Computed values

When trigonal F12Li2Mg2V3 (P-31m) is calculated with r2SCAN+U, the crystallographic density D_x is 3.43 g cm⁻³ and the energy above the convex hull of competing phases is 92 meV atom⁻¹.